an isolated pair of neutral Ru and Lu atoms, lowest electronic state found | scalar-relativistic r2SCAN | excitation energy from the lowest to the next electron configuration found at 0.8 Å: 0.76 eV | excitation energy from the lowest to the next electron configuration found at 0.9 Å: 0.99 eV | excitation energy from the lowest to the next electron configuration found at 1.8 Å: 0.37 eV | excitation energy from the lowest to the next electron configuration found at 2 Å: 0.83 eV
cerium-doped HfO<sub>2</sub> in the polar Pca2_1 phase, Ce on 6.25% of cation sites, zero pressure, one Hf<sub>30</sub>Ce<sub>2</sub>O<sub>64</sub> SQS | HSE06 (remark: not checked against measurements) | ε<sub>∞</sub> (mean): 4.49